DFT results

According to HSE06, SrBi4Nb2O11Te [Pmc21] has a calculated least direct gap of 2.01 eV. According to HSE06, GeSi₂N₄ [#148] has a calculated least direct gap of 5.43 eV and a calculated band gap with spin-orbit coupling of 5.30 eV. According to HSE06, ordered Cd₀.₅Zn₀.₅I₂ [#218] has a calculated least direct gap of 3.97 eV. At the HSE06 level, VPS₃ [#12] shows a calculated least direct gap of 3.18 eV. At the HSE06 level, Al₂Ba₃Sb₄ [#12] shows a calculated least direct gap of 0.72 eV, a density of 4.81 g/cm³ and an energy above competing phases of 45 meV/atom. At the HSE06 level, Au₂ZnSiTe₄ [#82] shows a calculated least direct gap of 0.64 eV, a density of 7.07 g/cm³ and an energy above competing phases of 36 meV/atom. According to HSE06, NbSeBr₃ [#13] has a calculated least direct gap of 1.82 eV. According to HSE06, PtK₂S₂ [#71] has a calculated least direct gap of 3.09 eV and a calculated band gap with spin-orbit coupling of 2.42 eV.